Simulation summary

Task: estimate the r²SCAN result for the fcc Rh(111) / 2 atomic planes of rock-salt TiN(001) / fcc Rh(111) junction (listed from the bottom up, matched at 16:11:16 surface cells, strained by up to 1.6%, each crystal's close-packed rows turned from the last one's by 4° then 4°, the two leads aligned) (remark: an idealized interface).
Answer: net Bader charge per area of the lower Rh -2.6 e/nm², net Bader charge per area of the TiN 5.2 e/nm² and net Bader charge per area of the upper Rh -2.6 e/nm²

Q: What does r²SCAN give for the Rh (fcc)/TaSi2 (C40) interface in the (111)/(0001) orientation (listed from the bottom up, matched at 3:1 surface cells, strained by up to 1.3%, close-packed rows parallel) (remark: an idealized interface)?
A: The net Bader charge per area of the lower Rh is -6.7 e/nm² and the net Bader charge per area of the upper TaSi2 is 6.7 e/nm².

Task: estimate the r2SCAN+rVV10 result for the fcc Rh(111) / one sheet of 2H-MoS2 / fcc Rh(111) junction (listed from the bottom up, matched at 4:3:4 surface cells, strained by up to 1.3%, each crystal's close-packed rows turned from the last one's by 30° then 30°, the two leads twinned, taking the sheet's zigzag rows) (remark: an idealized interface).
Answer: net Bader charge per area of the lower Rh 1.0 e/nm², net Bader charge per area of the 2H-MoS2 -2.0 e/nm² and net Bader charge per area of the upper Rh 1.0 e/nm²

Task: estimate the r²SCAN result for the fcc Rh(111) / 7 atomic planes of Ta-terminated WC-type TaN(0001) / fcc Rh(111) junction (listed from the bottom up, matched at 16:13:16 surface cells, strained by up to 1%, each crystal's close-packed rows turned from the last one's by 14° then 14°, the two leads twinned) (remark: an idealized interface).
Answer: net Bader charge per area of the lower Rh -6.4 e/nm², net Bader charge per area of the TaN 12.8 e/nm² and net Bader charge per area of the upper Rh -6.4 e/nm²